Computed values

- NV2Zn in R-3m, neutral vanadium antisite on the Zn site, 28-atom cell, chemical potentials of the pure elements: WC (remark: doubtful: it includes the strain energy of another functional's geometry) defect formation enthalpy ΔH_f 0.05 eV